Computed values

* amorphous SiO₂ with 4.1 OH/nm², loss peak (mostly the O-H stretch of OH bonded to Si) in the infrared difference spectrum (after less before, reacting groups only, field normal to the surface, 20 cm-1 line width) of the step O-H* + SiMe3(NMe2) → O-SiMe2(NMe2)* + CH4, 1.5 nm² surface cell: r2SCAN+rVV10 (remark: such values missed their lab check in r2SCAN+rVV10; one small patch, and a learned potential made the glass; noisy force constants; the product may have lower forms) band position (harmonic approximation) 3861 cm-1
* Si(100)-(2×1), with one NH2 and one H on each dimer, and every NH2 on the same side of the row, band of the rock of NH2 bonded to Si (mixed with the rock of CH3 bonded to Si; 2 modes per cell) at the reacting site after the step N-H* + SiMe3(NMe2) → N-SiMe3* + HNMe2, 1.2 nm² cell: r2SCAN+rVV10 (remark: the product may have lower forms) intensity-weighted centroid of the harmonic frequencies 858 cm-1, harmonic wavenumber after deuteration (H → D) 636 cm-1
* hydroxyl-terminated monoclinic HfO₂(1̄11) with 2.3 terminal and 2.3 bridged OH per nm², band of the bend of OH bonded to two Hf and Mo (the higher in wavenumber of 2 such; one mode per cell) at the reacting site after the step Mo(CO)6 → Mo(CO)5* + CO, 1.3 nm² surface cell: rev-vdW-DF2 (remark: such values missed their lab check in r2SCAN+rVV10; the product may have lower forms) band position (harmonic approximation) 1238 cm-1
* wurtzite GaN (P6₃mc, #186), N_Ga, charge +1, C3v symmetry, local vibrational mode: the 4th highest of 5, in a phonon gap: r²SCAN (remark: its lab check passed, but had no case like this) harmonic wavenumber ν̃ 398 cm-1, harmonic vibrational frequency with the defect's ¹⁴N replaced by ¹⁵N 393 cm-1, harmonic frequency with ¹⁵N substituted for a nearby ¹⁴N atom 394 cm-1
* β-Si3N4(0001) with 6.0 NH2 and 6.0 NH per nm², loss peak (mostly the scissor of NH2 bonded to Si) in the infrared difference spectrum (after less before, reacting groups only, field normal to the surface, 20 cm-1 line width) of the step N-H* + SiMe3(NMe2) → N-SiMe2(NMe2)* + CH4, 1.5 nm² cell: r2SCAN+rVV10 (remark: such values missed their lab check in r2SCAN+rVV10; the product may have lower forms) band position (harmonic approximation) 1534 cm-1
* hydroxylated α-Al2O3(0001), with 5.1 terminal OH and 5.1 bridging OH per nm², band of the O-H stretch of OH bonded to Al (7 modes per cell), 1.4 nm² cell: r2SCAN+rVV10 (remark: such values missed their lab check in r2SCAN+rVV10) intensity-weighted centroid of the harmonic frequencies 3883 cm-1, Morse estimate of the anharmonic vibrational wave number 3697 cm-1, harmonic wavenumber after deuteration (H → D) 2828 cm-1